Computed values

HSE06 on r2SCAN geometries gives a Ga atom (bonded to 5 O; 3.33 Å from the defect) at interstitial H (charge -1; as H on metal; nearest metals In at 1.7 Å, In at 3.0 Å, Ga at 3.1 Å, Ga at 3.3 Å and Ga at 3.6 Å) in amorphous oxide with a metal composition of In:Ga:Zn = 2:3:1 (remark: such values missed their lab check; a learned potential made the glass; usually not the lowest form at this charge) a C_Q (e²qQ/h) of ⁷¹Ga of -10.5 MHz.
hybrid DFT (HSE06) gives Au<sub>i</sub> in 4H-SiC [P6<sub>3</sub>mc, hexagonal] (4H polytype, charge +2, spin 1/2, about Cs symmetry, nucleus: Si with 4 C at 1.83 to 1.90 Å, 1.83 Å from the atom with the most spin) a spin-up minus spin-down electron count in the atom's Voronoi cell of 0.011 electrons, a s contribution to the site's PAW-sphere spin magnetisation of -0.002 electrons, a p-projected spin magnetization within the atom's PAW sphere of -0.005 electrons and a d-orbital spin population in the atom's PAW sphere of 0.010 electrons.
r2SCAN+rVV10 predicts that polar orthorhombic (Pca21) ZrO2 with Ga on 9.38% of the cation sites and V on 9.38% of the cation sites (stress-free, one quasi-random Zr26Ga3V3O64 cell, single domain, axis 1 the long one and 3 along the polarization as counted from fluorite) (remark: the polar phase is strongly distorted) has a clamped-ion e33 of 0.50 C/m2, an internal-strain part of the piezoelectric stress constant e33 of -1.57 C/m2 and a clamped-ion component C33 of the elastic tensor of 434 GPa.
rev-vdW-DF2 on r2SCAN+rVV10 geometries gives one He atom in non-crystalline WO<sub>3</sub> (at one cell's bottleneck, centred 3.65 Å from the nearest atom of the undisturbed glass, closest contact He to O 3.64 Å) (remark: not checked against measurements; a learned potential made the glass; its cells are open ones, with large voids; the top is approximate, as no saddle converged) an activation energy for permeation, from the gas phase to the top of the easiest path through the glass of -0.02 eV.
hybrid DFT (HSE06) gives the Al<sub>Zr</sub>–C<sub>O</sub> pair in monoclinic ZrO<sub>2</sub> (charge +2, spin 1/2, on the O site with 3 Zr at a mean 2.09 Å, about C1 symmetry, nucleus: Zr with 7 O at 2.03 to 2.36 Å, 3.41 Å from the atom with the most spin) (remark: the isotropic part is numerically unsure by about 3 MHz; the isotropic part lacks core polarization) a ⁹¹Zr isotropic hyperfine coupling constant of -6.49 MHz.
rev-vdW-DF2 gives Ir_2 supported on hydroxylated α-Al<sub>2</sub>O<sub>3</sub> (0001) with 15.3 bridging OH/nm² (lowest form found, unreacted with the surface) (remark: the same calculation in r2SCAN+rVV10 missed its lab check; the intact adatom is only metastable) a binding energy per atom relative to isolated adatoms (positive = bound) of 1.71 eV and an energy to remove one atom from the cluster as an isolated adatom of 3.42 eV.
RPBE//r2SCAN+rVV10 gives the reaction Si3H8(g) → Si3H7* + H* (dissociative adsorption) at neighbouring atoms of two dimers in one row (bare Si and bare Si) on otherwise H-saturated Si(001)(2×1) (2.36 nm² cell) (remark: not checked against measurements) a ΔE<sub>ads</sub> before reaction (negative if bound) of 0.28 eV and an overall reaction energy, from the separated reactants to the product of -1.94 eV.
RPBE on r2SCAN geometries predicts that a recoiling Al atom in AlAs [F-43m, cubic] (bonded to 4 As, 144-atom cell at 0 K, kicked about 3° off [100], 53° from pointing at a bonded neighbour, on a line that passes 1.8 Å from the As atom 4.3 Å ahead, one trajectory after a recoil of 24.8 eV) (remark: not checked against measurements) has a max. PE over trajectory frames (perfect lattice taken as zero) of 16.68 eV.